Relaxed structures from a DFT study of the reaction SiH2I2* → SiH2I* + I* on Si-terminated NbSi2(10-12) precovered with 7.8 CH3 per nm²

They can include metastable forms and reference structures, such as a clean host or a free molecule. Learned potentials proposed many of the starting structures, and made any amorphous part.

A slab (C12H36Nb27Si60), relaxed in rev-vdW-DF2 with the first 45 atoms held:
135
Lattice="14.3393 0 0 -4.658 10.7008 0 0 0 25" pbc="T T F"
Si 10.837 1.617 6
Si 6.56 2.243 6.037
Si -0.275 5.184 6
Si 9.787 5.81 6.037
Si 2.952 8.751 6
Si -1.325 9.377 6.037
Si 13.782 0.504 6.487
Si 2.67 4.071 6.487
Si 5.897 7.638 6.487
Nb 8.364 0.541 6.881
Si 4.105 1.081 6.863
Nb 11.592 4.108 6.881
Si 7.332 4.648 6.863
Nb 0.479 7.674 6.881
Si 10.559 8.215 6.863
Nb 0.284 2.986 7.313
Nb 3.511 6.553 7.313
Nb 6.738 10.12 7.313
Nb 1.702 0.082 7.744
Nb 4.929 3.648 7.744
Nb 8.156 7.215 7.744
Si 9.119 3.031 7.763
Si -1.993 6.598 7.763
Si 1.234 10.165 7.763
Si 12.238 1.901 8.138
Si 1.126 5.468 8.138
Si 4.353 9.035 8.138
Si 6.803 2.023 8.588
Si 2.526 2.649 8.626
Si 10.03 5.59 8.588
Si 5.753 6.216 8.626
Si -1.082 9.157 8.588
Si 8.981 9.783 8.626
Si 9.748 0.911 9.076
Si -1.364 4.478 9.076
Si 1.863 8.045 9.076
Nb 4.331 0.947 9.47
Si 0.071 1.487 9.451
Nb 7.558 4.514 9.47
Si 3.298 5.054 9.451
Nb 10.785 8.081 9.47
Si 6.525 8.621 9.451
Nb 10.589 3.393 9.901
Nb -0.523 6.96 9.901
Nb 2.704 10.526 9.901
Nb 12.01 0.491 10.315
Si 5.059 3.443 10.335
Si 8.327 7.005 10.32
Nb 4.126 7.632 10.265
Si -2.781 10.6 10.338
Nb 0.913 4.076 10.403
Si 8.202 2.293 10.702
Si 11.423 5.86 10.668
Si 0.333 9.421 10.716
Si 1.744 6.682 11.106
Si 5.98 6.015 11.233
Si 9.18 9.531 11.224
Si 12.845 3.084 11.315
Si 4.927 10.205 11.257
Si 2.652 2.477 11.493
Si 8.904 4.908 11.721
Si 5.644 1.361 11.817
Si -2.153 8.464 11.773
Nb 0.222 1.296 11.986
Nb 3.578 5.045 11.957
Nb 6.75 8.511 11.965
Si 10.37 1.881 12.096
Si -0.769 5.445 12.054
Si 2.574 9.048 12.13
Nb 6.587 3.787 12.38
Nb 9.834 7.303 12.413
Nb 3.312 0.166 12.523
Nb 11.121 4.451 12.816
Si 4.449 7.579 12.815
Nb 0.181 7.893 12.845
Si 12.102 0.372 12.938
Nb 7.923 0.887 12.859
Si 1.302 5.049 13.244
Si 7.467 6.323 13.18
Si -3.71 9.838 13.159
Si 4.23 2.905 13.343
Si -2.18 6.708 13.543
Si 8.94 3.247 13.56
Si 0.988 10.266 13.554
Si 2.474 7.073 13.973
H -1.637 4.056 14.309
Si 6.242 9.353 14.308
H 3.879 9.948 14.333
Si 13.583 1.695 14.352
H 6.333 4.364 14.531
H 9.56 7.754 14.484
H 9.559 0.774 14.562
H 11.333 2.84 14.591
C 9.913 8.831 14.619
C 6.762 5.394 14.703
C 12.378 3.121 14.832
C 4.76 10.406 14.842
C 2.966 0.178 14.857
H 1.103 3.238 14.945
H -0.254 7.992 14.936
H 7.189 1.225 14.96
C 0.99 4.332 14.998
H 9.005 9.345 14.953
C 6.414 0.416 15.094
H 2.161 0.901 15.06
H 5.915 5.961 15.122
C -1.186 7.34 15.061
C 4.072 3.112 15.25
H -2.006 9.921 15.294
H 3.833 0.493 15.449
H 3.984 4.194 15.427
H 0.012 4.574 15.427
H 7.545 5.246 15.463
H -3.722 8.765 15.459
H 5.604 0.95 15.604
H 3.208 2.609 15.699
H 1.768 4.71 15.675
H -0.849 6.478 15.653
H -1.82 7.978 15.692
H 4.981 2.775 15.769
H 2.182 10.374 15.78
H 12.379 3.379 15.903
C 2.841 7.125 15.853
H 7.626 7.936 15.939
H 4.545 10.404 15.922
C 6.821 8.678 15.992
C -0.428 1.026 16.118
H 3.611 6.394 16.149
H 3.214 8.129 16.111
H 0.269 0.186 16.197
H 1.933 6.938 16.447
H 5.941 8.2 16.456
H 12.965 0.764 16.62
H 0.007 1.869 16.681
H 7.133 9.497 16.659
